First-principles data

crystal  case  theory  net atomic charge of iridium in the Hirshfeld scheme [e]  summed Hirshfeld charge of the atoms in the silyl ligand [e]  q_Hirshfeld per CO ligand [e]
gaseous Ir(SiH3)(CO)2  name: dicarbonyl(silyl)iridium  ωB97X-D3(BJ)  -0.01  -0.01  0.01